Calculations on a Lu_Sn center in L12 Pt₃Sn in Pm3̄m (site fraction 1/8) with rVV10 yield a density of states within about 0.4 eV of the Fermi level of 0.379 states/eV per atom.

Calculations on a Cl_Se center (site 1 of 2) in trigonal Hf₅S₈Se₂ in P3m1 (site fraction 1/6) with rVV10 (remark: doubtful: the moment doesn't fit the electron count, so bands are partly filled on this k-mesh) yield a net spin moment of the cell of 0.506 μB and a largest spin moment on one atom of 0.072 μB.

With r2SCAN meta-GGA, we obtain for a Se_N center in tetragonal TaMoN in P4/nmm (site fraction 1/8) a substitution energy of 5.38 eV.

Calculations on a Ge_Al center (next to 6 Al, 1 Cu, 1 Pt and 4 W) in orthorhombic W₄PtCuAl₁₀ in Fmmm (site fraction 1/20) with HSE06 hybrid DFT yield a density of states within about 0.4 eV of the Fermi level of 0.153 states/eV per atom.

With HISS, we obtain for hexagonal ScZnIn(112̄0) in P6₃mc (thickness t = 4.5 Å) a theoretical band gap of 0.00 eV.

Calculations on Ti2ZrCo3 in P4/mmm with r2SCAN meta-GGA yield a density of states within about 0.4 eV of the Fermi level of 0.859 states/eV per atom.

With GAM, we obtain for CdIn7Se8 in Cm (far pair) a theoretical gap between filled and empty levels of 0.000 eV.

Calculations on trigonal Ta₂MoSe₄Te₂ in P3m1 with HSE06 hybrid DFT yield a density of states within about 0.4 eV of the Fermi level of 0.484 states/eV per atom.

With r2SCAN meta-GGA, we obtain for a neutral Pᵢ center in trigonal BaYPt₂P₂ in P3̄m1 (24-atom cell, chemical potentials of the pure elements) a formation energy of 1.86 eV.

Calculations on a neutral V_Po center in a sheet of RhPoBr (36 atoms per supercell) with TM (remark: doubtful) yield an ionization potential of 4.81 eV.

With r2SCAN meta-GGA, we obtain for Tl5In3Te4 in P3m1 a formation energy of -0.32 eV/atom.

With DFT (PBEsol), we obtain for the (110) surface of AuCu4 in I4/m (12.4 Å film) a work function of 4.43 eV.